Computed values

We ran WC on LiCo2GaO4 [I-42m] and found that its largest spin moment on one atom is 2.369 μB.